{"formula": "Mg2SiS4", "sg": "I-42m", "xc": "HSE06", "computed energy gap [eV]": 4.76}
{"formula": "CsRbGe2Br6", "sg": "Fm-3m", "xc": "HSEsol", "computed energy gap [eV]": 0.76}
{"formula": "In3NbTe4", "sg": "I-43m", "xc": "HSE06", "computed energy gap [eV]": 1.47}
{"formula": "Tl₄CdTe₃", "sg": "Iba2, no. 45", "xc": "HSE06", "computed energy gap [eV]": 0.61}